Compound; Symmetry; System; Method; Result
V₂La₂NaKO₈; P4mm; helium interstitial defect; SCAN; change in the cell's net magnetic moment due to a single helium interstitial 0.00 μB
lithium aluminum carbide (LiAlC); Fddd; -; r2SCAN; average volume per atom 10.3 Å^3/atom
NiMn3Mo2N6; R3m; -; r2SCAN; "maximum on-site magnetic moment 3.84 μB; magnetic polarization J 0.00 T"
SnTaHfSc₃B₈Sb; P3m1; -; r2SCAN; average volume per atom 12.5 Å^3/atom
ScAsS; Pnma; -; HSE06; "theoretical smallest valence-to-conduction band separation at the same k-point 0.74 eV; theoretical E_gap with SO coupling 0.46 eV"
Co-Pd-Pt compound CoPd₂Pt₂; P2/m; (001) surface; r2SCAN; surface energy 1.41 J/m^2
hafnium zinc nitride (Hf₄ZnN₂); Cmcm; -; r2SCAN; "G-modulus 120 GPa; E 298 GPa"
nickel copper silicide (Ni₂CuSi); I4/mmm; (100) surface, nonmagnetic calculation; r2SCAN; work function Φ 4.92 eV
Ti3MoGa4; I4/mmm; -; PBEsol; "G-modulus 66 GPa; E 172 GPa"
Ta₃SeI₄Br₃; P6₃mc; -; r2SCAN+rVV10; average volume per atom 28.9 Å^3/atom
Y3TaO7; C2221; interstitial H; r2SCAN, against HSE06's band edges; "donor transition level below the conduction band minimum 1.89 eV; acceptor ionization energy 3.25 eV; deepest defect level measured from the nearest band edge 1.89 eV; formation energy of interstitial H⁺ with the Fermi level at the valence band maximum (H₂ gas reference) -1.88 eV"
half-Heusler SnPtTh; -; (100) surface; r2SCAN; ionisation energy 3.68 eV
Ba-Cu compound BaCu₃; R3m; -; r2SCAN; bulk modulus B_0 30 GPa
strontium titanium vanadium oxide (SrTiV₂O₈); C2/m; -; HSE06; "theoretical smallest valence-to-conduction band separation at the same k-point 3.90 eV; theoretical E_gap with SO coupling 3.82 eV"
spinel Hf₃N₄; -; (100) surface; r2SCAN; surface energy 1.35 J/m^2
vanadium cobalt boride (V₃Co₂B₄); Immm; (121) surface; r2SCAN; work function Φ 4.79 eV
barium nickel boride (BaNi₂B₂); I4/mmm; -; PBEsol; bulk modulus B_0 85 GPa
Sb4(AsN2)(N3)11; P1; -; r2SCAN+rVV10; formation energy per atom 0.59 eV atom⁻¹
lithium silver fluoride (LiAgF₆); R-3; -; r2SCAN+rVV10; "D_calc 4.17 g/cc; ΔE vs. competing phases -17 meV/atom; cohesive energy (E_coh) 2.74 eV atom⁻¹"
TlAl2N2; P3m1; -; r2SCAN; net magnetization 0.00 μB/atom
strontium praseodymium aluminum oxide (SrPr₂Al₂O₇); I4/mmm; -; r2SCAN+rVV10, without spin-orbit coupling, averaged at 300 K, over all directions; ⟨m_h*⟩ 1.43 m_e
magnesium cadmium beryllium sulfide (Mg₂CdBeS₄); Pmn2₁; (100) surface; r2SCAN+rVV10; surface energy 0.68 J/m^2
palladium gallium silicide (Pd₂GaSi); P2₁; (101) surface, slab: large; RPBE; E_ad of H using RPBE -0.06 eV
AlAsO₄; R-3; -; G0W0 with spin-orbit coupling; theoretical energy gap 5.39 eV
magnesium iridium boride (Mg₂Ir₆B); Fm-3m; -; r2SCAN; "G-modulus 109 GPa; E 286 GPa"
La₂SiO₄Te; Pbcm; -; r2SCAN+rVV10; average volume per atom 16.7 Å^3/atom
Ge₄Se₇F₂; C2; (001) surface; band alignment in G0W0 (on r2SCAN's bands); "G0W0 ionization potential of the most stable surface 8.42 eV; depth of the G0W0 quasiparticle conduction band edge below the vacuum level 5.73 eV"
Mg23SnTe18S6; Amm2; -; HSEsol; "theoretical E_gap with SO coupling 1.23 eV; D_calc 3.62 g/cc; ΔE vs. competing phases 68 meV/atom"
silver indium gallium oxide (Ag₂InGaO₄); P-3m1; -; HSE06; "theoretical smallest valence-to-conduction band separation at the same k-point 2.76 eV; theoretical E_gap with SO coupling 1.75 eV; D_calc 7.19 g/cc; ΔE vs. competing phases 48 meV/atom"
Cd₂GeSiAsP₃; P1; -; r2SCAN; theoretical smallest valence-to-conduction band separation at the same k-point 1.47 eV
magnesium titanium selenide (Mg₂Ti₃Se₈); P2₁3; -; r2SCAN; net magnetization 0.00 μB/atom
Bi₄Zn₃RhHf₁₀Cs; P4mm; -; r2SCAN+rVV10; average volume per atom 24.4 Å^3/atom